K₂Pd(SCN)₄ (space group #14) by r2SCAN shifted to the HSE06 gap -> refractive index (589 nm, nearly ⊥ bc plane) 1.78, refractive index for 589 nm light polarised parallel to the b-axis 1.89, principal refractive index at 589 nm (axis inclined 3° to c) 2.37
SnF₄ (space group #68) by r2SCAN+rVV10 shifted to the HSE06 gap -> n (E ∥ a, λ = 589 nm) 1.60, refractive index for 589 nm light polarised parallel to the b-axis 1.54, nc(589 nm) 1.61
SrCaH₄ (space group #62) by r2SCAN shifted to the HSE06 gap -> n (E ∥ a, λ = 589 nm) 2.01, refractive index for 589 nm light polarised parallel to the b-axis 1.97, nc(589 nm) 2.00
CsRbCa₂As₂ (space group #99) by r2SCAN+rVV10 shifted to the HSE06 gap -> refractive index at 589 nm (E ⊥ c) 2.70, nc(589 nm) 2.72
BaTe3S6 (space group Cmc21) by r2SCAN+rVV10 shifted to the HSE06 gap -> n (E ∥ a, λ = 589 nm) 4.72, refractive index for 589 nm light polarised parallel to the b-axis 3.55, nc(589 nm) 4.06
La(OH)Se (space group #11) by r2SCAN shifted to the HSE06 gap -> n(589 nm, E ⊥ ab) 2.21, refractive index for 589 nm light polarised parallel to the b-axis 2.24, n (E ∥ a, λ = 589 nm) 2.50
Rb₂Be₃S₄ (space group #72) by r2SCAN shifted to the HSE06 gap -> n (E ∥ a, λ = 589 nm) 2.09, refractive index for 589 nm light polarised parallel to the b-axis 2.09, nc(589 nm) 2.05
Rb₂AgAsS₄ (space group #2) by r2SCAN+rVV10 shifted to the HSE06 gap -> index of refraction at 32° to the b-axis for a wavelength of 589 nm 2.18, principal refractive index at 589 nm (axis inclined 48° to c) 2.22, index of refraction at 589 nm along a principal axis tilted 8° from a 2.30
FrTl2NbS4 (space group I-42m) by r2SCAN+rVV10 shifted to the HSE06 gap -> refractive index at 589 nm (E ⊥ c) 2.66, nc(589 nm) 2.38
C₂₆H₆F₄N₄S₄ (space group #2) by r2SCAN+rVV10 shifted to the HSE06 gap -> principal refractive index at 589 nm (axis inclined 44° to c) 0.50, index of refraction at 589 nm along a principal axis tilted 24° from a 1.00, index of refraction at 33° to the b-axis for a wavelength of 589 nm 2.24
Rb2Pm2HfSe6 (space group C2/m) by r2SCAN+rVV10 shifted to the HSE06 gap -> n(589 nm, E ⊥ ab) 2.35, n (E ∥ a, λ = 589 nm) 2.65, refractive index for 589 nm light polarised parallel to the b-axis 2.66
scheelite-type ScVO₄ by r2SCAN shifted to the HSE06 gap -> refractive index at 589 nm (E ⊥ c) 2.47, nc(589 nm) 2.27
Ba₃Hf₂S₇ (space group #65) by r2SCAN+rVV10 shifted to the HSE06 gap -> n (E ∥ a, λ = 589 nm) 2.90, refractive index for 589 nm light polarised parallel to the b-axis 2.93, nc(589 nm) 2.99
RbZnSb (space group #187) by r2SCAN+rVV10 shifted to the HSE06 gap -> refractive index at 589 nm (E ⊥ c) 3.65, nc(589 nm) 2.40
KYP₂Se₆ (space group #19) by r2SCAN+rVV10 shifted to the HSE06 gap -> n (E ∥ a, λ = 589 nm) 2.74, refractive index for 589 nm light polarised parallel to the b-axis 2.68, nc(589 nm) 2.75
Na2GaBSe4 (space group I-4) by r2SCAN shifted to the HSE06 gap -> refractive index at 589 nm (E ⊥ c) 2.49, nc(589 nm) 2.43